Relaxed structures from a DFT study of atomic H adsorbed on Al-terminated Al3Ta(110) precovered with 17.9 Ta per nm²

They can include metastable forms and reference structures, such as a clean host or a free molecule. Learned potentials proposed many of the starting structures, and made any amorphous part.

A slab (Al66HTa43), relaxed in rev-vdW-DF2 with the first 48 atoms held:
110
Lattice="10.8783 0 0 -2.7196 12.8247 0 0 0 25" pbc="T T F"
Al 1.36 2.138 6
Al 4.079 2.138 6
Al 6.799 2.138 6
Al 9.518 2.138 6
Al -1.36 6.412 6
Al 1.36 6.412 6
Al 4.079 6.412 6
Al 6.799 6.412 6
Al -1.36 10.687 6
Al 1.36 10.687 6
Al 4.079 10.687 6
Al 6.799 10.687 6
Al 0 0 7.36
Ta 2.72 0 7.36
Al 5.439 0 7.36
Ta 8.159 0 7.36
Ta 0 4.275 7.36
Al 2.72 4.275 7.36
Ta 5.439 4.275 7.36
Al 8.159 4.275 7.36
Al 0 8.55 7.36
Ta 2.72 8.55 7.36
Al 5.439 8.55 7.36
Ta 8.159 8.55 7.36
Al 1.36 2.138 8.72
Al 4.079 2.138 8.72
Al 6.799 2.138 8.72
Al 9.518 2.138 8.72
Al -1.36 6.412 8.72
Al 1.36 6.412 8.72
Al 4.079 6.412 8.72
Al 6.799 6.412 8.72
Al -1.36 10.687 8.72
Al 1.36 10.687 8.72
Al 4.079 10.687 8.72
Al 6.799 10.687 8.72
Ta 0 0 10.079
Al 2.72 0 10.079
Ta 5.439 0 10.079
Al 8.159 0 10.079
Al 0 4.275 10.079
Ta 2.72 4.275 10.079
Al 5.439 4.275 10.079
Ta 8.159 4.275 10.079
Ta 0 8.55 10.079
Al 2.72 8.55 10.079
Ta 5.439 8.55 10.079
Al 8.159 8.55 10.079
Al -1.359 6.411 11.442
Al 1.359 6.42 11.431
Al 4.075 6.411 11.44
Al -1.36 10.681 11.429
Al 1.359 10.689 11.444
Al 6.801 10.691 11.437
Al 1.361 2.137 11.527
Al 4.069 2.129 11.46
Al 6.798 2.138 11.456
Al 9.532 2.147 11.465
Al 6.795 6.405 11.45
Al 4.082 10.695 11.452
Al 0.014 0.035 12.783
Al 5.435 0.011 12.8
Ta 8.176 0.009 12.803
Ta 0.007 4.312 12.794
Al 2.707 4.251 12.774
Ta 5.42 4.263 12.822
Al 8.163 4.263 12.79
Al -0.001 8.55 12.768
Al 5.437 8.548 12.781
Ta 8.149 8.538 12.773
Ta 2.725 8.566 12.781
Ta -0.005 12.783 12.788
Al 3.987 2.114 14.203
Al 6.797 2.136 14.217
Al 9.601 2.163 14.229
Al 6.783 6.404 14.219
Al 1.382 6.478 14.163
Al 4.112 6.454 14.177
Al 9.477 6.451 14.177
Al -1.382 10.62 14.16
Al 1.398 10.649 14.186
Al 6.763 10.643 14.167
Al 4.076 10.694 14.225
Al 1.35 2.139 15.164
Ta 5.465 0.03 15.532
Ta 8.104 4.269 15.494
Ta 2.757 4.425 15.461
Ta 0.001 8.548 15.495
Ta 5.44 8.549 15.499
Ta 8.115 12.664 15.477
Ta -0.019 4.504 15.619
Ta -0.002 12.599 15.611
Ta 8.136 0.01 15.67
Ta 5.447 4.195 15.732
Ta 2.755 8.531 15.691
Ta 8.126 8.558 15.668
Ta 3.692 2.161 16.933
Ta 9.852 2.134 17.007
Ta 6.939 2.152 17.043
Ta 4.073 6.375 17.047
Ta 6.824 6.361 17.045
Ta 6.81 10.696 17.044
Ta -1.366 6.522 17.07
Ta 1.37 6.571 17.143
Ta -1.368 10.531 17.138
Ta 1.368 10.606 17.063
Ta 4.045 10.759 17.056
Ta 1.352 0.782 17.718
Ta 1.351 3.519 17.718
H 8.418 2.208 18.31

A slab (Al66HTa43), relaxed in rev-vdW-DF2 with the first 48 atoms held:
110
Lattice="10.8783 0 0 -2.7196 12.8247 0 0 0 25" pbc="T T F"
Al 1.36 2.138 6
Al 4.079 2.138 6
Al 6.799 2.138 6
Al 9.518 2.138 6
Al -1.36 6.412 6
Al 1.36 6.412 6
Al 4.079 6.412 6
Al 6.799 6.412 6
Al -1.36 10.687 6
Al 1.36 10.687 6
Al 4.079 10.687 6
Al 6.799 10.687 6
Al 0 0 7.36
Ta 2.72 0 7.36
Al 5.439 0 7.36
Ta 8.159 0 7.36
Ta 0 4.275 7.36
Al 2.72 4.275 7.36
Ta 5.439 4.275 7.36
Al 8.159 4.275 7.36
Al 0 8.55 7.36
Ta 2.72 8.55 7.36
Al 5.439 8.55 7.36
Ta 8.159 8.55 7.36
Al 1.36 2.138 8.72
Al 4.079 2.138 8.72
Al 6.799 2.138 8.72
Al 9.518 2.138 8.72
Al -1.36 6.412 8.72
Al 1.36 6.412 8.72
Al 4.079 6.412 8.72
Al 6.799 6.412 8.72
Al -1.36 10.687 8.72
Al 1.36 10.687 8.72
Al 4.079 10.687 8.72
Al 6.799 10.687 8.72
Ta 0 0 10.079
Al 2.72 0 10.079
Ta 5.439 0 10.079
Al 8.159 0 10.079
Al 0 4.275 10.079
Ta 2.72 4.275 10.079
Al 5.439 4.275 10.079
Ta 8.159 4.275 10.079
Ta 0 8.55 10.079
Al 2.72 8.55 10.079
Ta 5.439 8.55 10.079
Al 8.159 8.55 10.079
Al 9.527 2.145 11.45
Al -1.361 6.414 11.444
Al 1.36 6.422 11.427
Al 4.078 6.41 11.441
Al -1.358 10.677 11.434
Al 1.357 10.689 11.446
Al 6.802 10.685 11.441
Al 1.357 2.137 11.527
Al 4.065 2.13 11.46
Al 6.797 2.138 11.452
Al 6.795 6.405 11.458
Al 4.083 10.693 11.453
Al 0.008 0.012 12.761
Al 5.431 0.007 12.793
Ta 8.175 0.012 12.815
Al 2.703 4.245 12.786
Ta 0 4.318 12.761
Ta 5.421 4.265 12.815
Al 8.162 4.266 12.8
Al 0.002 8.548 12.774
Al 5.441 8.549 12.786
Ta 8.153 8.531 12.79
Ta 2.729 8.564 12.78
Ta -0.013 12.791 12.799
Al 4.001 2.115 14.199
Al 6.796 2.14 14.199
Al 9.627 2.16 14.179
Al 6.798 6.398 14.243
Al 1.39 6.474 14.164
Al 4.12 6.452 14.179
Al 9.479 6.45 14.187
Al -1.378 10.616 14.175
Al 1.4 10.649 14.188
Al 6.774 10.64 14.181
Al 4.097 10.697 14.226
Al 1.391 2.128 15.184
Ta 8.127 12.687 15.439
Ta 5.488 0.022 15.509
Ta 8.118 4.218 15.527
Ta 2.774 4.423 15.486
Ta 0.006 8.54 15.502
Ta 5.448 8.555 15.507
Ta -0.004 4.462 15.555
Ta 0.015 12.602 15.631
Ta 8.155 0.096 15.704
Ta 5.463 4.223 15.723
Ta 2.758 8.538 15.676
Ta 8.136 8.554 15.711
Ta 9.928 2.126 16.935
Ta 3.76 2.141 16.96
Ta 6.725 2.082 17.032
Ta 4.086 6.407 17.049
Ta 4.078 10.741 17.043
Ta 6.843 10.771 17.046
Ta -1.341 6.417 17.066
Ta 6.854 6.357 17.061
Ta 1.375 6.538 17.132
Ta -1.356 10.549 17.139
Ta 1.389 10.597 17.072
Ta 1.337 0.729 17.734
Ta 1.339 3.564 17.733
H 2.551 2.152 18.561

A slab (Al66HTa43), relaxed in rev-vdW-DF2 with the first 48 atoms held:
110
Lattice="10.8783 0 0 -2.7196 12.8247 0 0 0 25" pbc="T T F"
Al 1.36 2.138 6
Al 4.079 2.138 6
Al 6.799 2.138 6
Al 9.518 2.138 6
Al -1.36 6.412 6
Al 1.36 6.412 6
Al 4.079 6.412 6
Al 6.799 6.412 6
Al -1.36 10.687 6
Al 1.36 10.687 6
Al 4.079 10.687 6
Al 6.799 10.687 6
Al 0 0 7.36
Ta 2.72 0 7.36
Al 5.439 0 7.36
Ta 8.159 0 7.36
Ta 0 4.275 7.36
Al 2.72 4.275 7.36
Ta 5.439 4.275 7.36
Al 8.159 4.275 7.36
Al 0 8.55 7.36
Ta 2.72 8.55 7.36
Al 5.439 8.55 7.36
Ta 8.159 8.55 7.36
Al 1.36 2.138 8.72
Al 4.079 2.138 8.72
Al 6.799 2.138 8.72
Al 9.518 2.138 8.72
Al -1.36 6.412 8.72
Al 1.36 6.412 8.72
Al 4.079 6.412 8.72
Al 6.799 6.412 8.72
Al -1.36 10.687 8.72
Al 1.36 10.687 8.72
Al 4.079 10.687 8.72
Al 6.799 10.687 8.72
Ta 0 0 10.079
Al 2.72 0 10.079
Ta 5.439 0 10.079
Al 8.159 0 10.079
Al 0 4.275 10.079
Ta 2.72 4.275 10.079
Al 5.439 4.275 10.079
Ta 8.159 4.275 10.079
Ta 0 8.55 10.079
Al 2.72 8.55 10.079
Ta 5.439 8.55 10.079
Al 8.159 8.55 10.079
Al -1.356 6.411 11.444
Al 1.362 6.422 11.428
Al 4.08 6.411 11.438
Al -1.357 10.678 11.43
Al 1.36 10.688 11.447
Al 6.803 10.687 11.442
Al 1.362 2.137 11.529
Al 4.071 2.129 11.456
Al 6.801 2.137 11.453
Al 9.532 2.146 11.456
Al 6.798 6.405 11.456
Al 4.085 10.697 11.457
Al 0.017 0.014 12.772
Al 5.437 0.007 12.801
Ta 8.182 0.013 12.814
Ta 0.013 4.315 12.785
Al 2.712 4.253 12.774
Ta 5.426 4.264 12.812
Al 8.168 4.265 12.8
Ta 8.155 8.533 12.784
Al 0.004 8.551 12.771
Ta 2.732 8.567 12.779
Al 5.443 8.552 12.785
Ta -0.005 12.785 12.78
Al 3.987 2.116 14.191
Al 6.799 2.139 14.203
Al 9.62 2.164 14.19
Al 6.795 6.394 14.234
Al 9.479 6.447 14.184
Al 1.388 6.478 14.159
Al 4.121 6.454 14.171
Al -1.376 10.621 14.168
Al 1.398 10.648 14.196
Al 6.761 10.647 14.187
Al 4.093 10.703 14.239
Al 1.362 2.144 15.156
Ta 5.484 0.044 15.525
Ta 8.117 4.231 15.526
Ta 2.768 4.428 15.462
Ta -0.008 8.536 15.502
Ta 5.448 8.542 15.505
Ta 8.123 12.677 15.459
Ta -0.002 4.5 15.602
Ta 0.006 12.615 15.597
Ta 8.154 0.091 15.713
Ta 5.455 4.205 15.716
Ta 2.754 8.533 15.673
Ta 8.128 8.561 15.686
Ta 9.902 2.119 16.936
Ta 3.704 2.161 16.934
Ta 6.793 2.131 17.041
Ta 4.083 6.388 17.041
Ta 6.813 10.725 17.04
Ta 6.836 6.344 17.059
Ta -1.362 6.494 17.074
Ta 1.372 6.559 17.136
Ta -1.342 10.536 17.117
Ta 1.409 10.619 17.091
Ta 4.045 10.733 17.067
Ta 1.372 0.772 17.715
Ta 1.351 3.507 17.716
H 2.748 10.737 18.529

A slab (Al66HTa43), relaxed in rev-vdW-DF2 with the first 48 atoms held:
110
Lattice="10.8783 0 0 -2.7196 12.8247 0 0 0 25" pbc="T T F"
Al 1.36 2.138 6
Al 4.079 2.138 6
Al 6.799 2.138 6
Al 9.518 2.138 6
Al -1.36 6.412 6
Al 1.36 6.412 6
Al 4.079 6.412 6
Al 6.799 6.412 6
Al -1.36 10.687 6
Al 1.36 10.687 6
Al 4.079 10.687 6
Al 6.799 10.687 6
Al 0 0 7.36
Ta 2.72 0 7.36
Al 5.439 0 7.36
Ta 8.159 0 7.36
Ta 0 4.275 7.36
Al 2.72 4.275 7.36
Ta 5.439 4.275 7.36
Al 8.159 4.275 7.36
Al 0 8.55 7.36
Ta 2.72 8.55 7.36
Al 5.439 8.55 7.36
Ta 8.159 8.55 7.36
Al 1.36 2.138 8.72
Al 4.079 2.138 8.72
Al 6.799 2.138 8.72
Al 9.518 2.138 8.72
Al -1.36 6.412 8.72
Al 1.36 6.412 8.72
Al 4.079 6.412 8.72
Al 6.799 6.412 8.72
Al -1.36 10.687 8.72
Al 1.36 10.687 8.72
Al 4.079 10.687 8.72
Al 6.799 10.687 8.72
Ta 0 0 10.079
Al 2.72 0 10.079
Ta 5.439 0 10.079
Al 8.159 0 10.079
Al 0 4.275 10.079
Ta 2.72 4.275 10.079
Al 5.439 4.275 10.079
Ta 8.159 4.275 10.079
Ta 0 8.55 10.079
Al 2.72 8.55 10.079
Ta 5.439 8.55 10.079
Al 8.159 8.55 10.079
Al -1.357 6.411 11.447
Al 1.359 6.421 11.432
Al 4.078 6.411 11.44
Al -1.36 10.678 11.427
Al 1.358 10.689 11.443
Al 6.801 10.688 11.438
Al 1.361 2.139 11.527
Al 4.068 2.13 11.457
Al 6.8 2.137 11.453
Al 9.531 2.147 11.457
Al 6.796 6.405 11.456
Al 4.082 10.696 11.454
Al 0.011 0.024 12.77
Al 5.433 0.012 12.8
Ta 8.177 0.012 12.811
Ta 0.013 4.313 12.793
Al 2.712 4.261 12.779
Ta 5.426 4.262 12.812
Al 8.169 4.269 12.799
Al 0 8.549 12.771
Al 5.44 8.547 12.784
Ta 8.15 8.532 12.781
Ta 2.728 8.567 12.778
Ta -0.011 12.786 12.782
Al 3.98 2.115 14.192
Al 6.798 2.136 14.201
Al 9.611 2.163 14.194
Al 6.784 6.396 14.239
Al 9.476 6.447 14.193
Al 1.374 6.48 14.174
Al 4.114 6.453 14.184
Al -1.392 10.622 14.154
Al 6.757 10.645 14.171
Al 1.396 10.651 14.178
Al 4.084 10.708 14.23
Al 1.355 2.135 15.157
Ta 5.475 0.045 15.527
Ta 8.114 4.237 15.52
Ta 2.752 4.427 15.478
Ta -0.015 8.562 15.502
Ta 5.433 8.557 15.504
Ta 8.105 12.672 15.453
Ta -0.017 4.493 15.619
Ta -0.001 12.596 15.595
Ta 8.141 0.074 15.715
Ta 5.451 4.193 15.707
Ta 2.747 8.55 15.667
Ta 8.117 8.564 15.681
Ta 3.696 2.138 16.935
Ta 9.894 2.099 16.938
Ta 6.785 2.124 17.038
Ta 6.824 6.327 17.044
Ta 6.805 10.723 17.043
Ta 4.067 6.406 17.064
Ta -1.359 6.525 17.062
Ta 1.404 6.567 17.148
Ta -1.369 10.536 17.136
Ta 1.365 10.612 17.065
Ta 4.055 10.756 17.053
Ta 1.36 0.75 17.712
Ta 1.348 3.479 17.719
H 2.779 6.451 18.553

A slab (Al66HTa43), relaxed in rev-vdW-DF2 with the first 48 atoms held:
110
Lattice="10.8783 0 0 -2.7196 12.8247 0 0 0 25" pbc="T T F"
Al 1.36 2.138 6
Al 4.079 2.138 6
Al 6.799 2.138 6
Al 9.518 2.138 6
Al -1.36 6.412 6
Al 1.36 6.412 6
Al 4.079 6.412 6
Al 6.799 6.412 6
Al -1.36 10.687 6
Al 1.36 10.687 6
Al 4.079 10.687 6
Al 6.799 10.687 6
Al 0 0 7.36
Ta 2.72 0 7.36
Al 5.439 0 7.36
Ta 8.159 0 7.36
Ta 0 4.275 7.36
Al 2.72 4.275 7.36
Ta 5.439 4.275 7.36
Al 8.159 4.275 7.36
Al 0 8.55 7.36
Ta 2.72 8.55 7.36
Al 5.439 8.55 7.36
Ta 8.159 8.55 7.36
Al 1.36 2.138 8.72
Al 4.079 2.138 8.72
Al 6.799 2.138 8.72
Al 9.518 2.138 8.72
Al -1.36 6.412 8.72
Al 1.36 6.412 8.72
Al 4.079 6.412 8.72
Al 6.799 6.412 8.72
Al -1.36 10.687 8.72
Al 1.36 10.687 8.72
Al 4.079 10.687 8.72
Al 6.799 10.687 8.72
Ta 0 0 10.079
Al 2.72 0 10.079
Ta 5.439 0 10.079
Al 8.159 0 10.079
Al 0 4.275 10.079
Ta 2.72 4.275 10.079
Al 5.439 4.275 10.079
Ta 8.159 4.275 10.079
Ta 0 8.55 10.079
Al 2.72 8.55 10.079
Ta 5.439 8.55 10.079
Al 8.159 8.55 10.079
Al -1.36 6.409 11.441
Al 1.361 6.419 11.428
Al 4.078 6.407 11.443
Al -1.359 10.68 11.425
Al 1.357 10.691 11.444
Al 6.8 10.687 11.432
Al 1.361 2.137 11.526
Al 4.067 2.131 11.466
Al 6.798 2.14 11.463
Al 9.53 2.147 11.459
Al 6.793 6.402 11.455
Al 4.082 10.695 11.451
Al 0.01 0.023 12.771
Al 5.432 0.02 12.809
Ta 8.176 0.009 12.797
Ta 0.008 4.31 12.78
Al 2.708 4.251 12.781
Ta 5.423 4.27 12.837
Al 8.164 4.261 12.807
Al -0.002 8.547 12.763
Al 5.437 8.546 12.778
Ta 8.151 8.534 12.771
Ta 2.725 8.566 12.78
Ta -0.011 12.787 12.789
Al 3.994 2.129 14.212
Al 6.792 2.151 14.234
Al 9.598 2.154 14.201
Al 6.785 6.4 14.231
Al 9.477 6.449 14.178
Al 1.377 6.472 14.157
Al 4.119 6.454 14.182
Al -1.373 10.617 14.153
Al 6.771 10.64 14.157
Al 1.4 10.656 14.183
Al 4.081 10.699 14.22
Al 1.356 2.134 15.155
Ta 5.488 0.035 15.536
Ta 8.095 4.258 15.535
Ta 2.756 4.438 15.475
Ta 0.006 8.548 15.484
Ta 5.443 8.569 15.494
Ta 8.13 12.652 15.455
Ta -0.034 4.48 15.589
Ta 0.006 12.599 15.614
Ta 8.163 -0.001 15.681
Ta 2.75 8.53 15.669
Ta 8.136 8.557 15.66
Ta 5.451 4.256 15.812
Ta 9.866 2.085 16.935
Ta 3.646 2.171 16.94
Ta 6.897 2.053 17.046
Ta 6.828 10.688 17.043
Ta -1.367 6.493 17.07
Ta 4.066 6.45 17.058
Ta 6.812 6.455 17.063
Ta 1.337 6.551 17.122
Ta -1.359 10.524 17.137
Ta 1.371 10.592 17.063
Ta 4.043 10.753 17.055
H 5.316 3.169 17.497
Ta 1.341 0.762 17.719
Ta 1.308 3.5 17.71
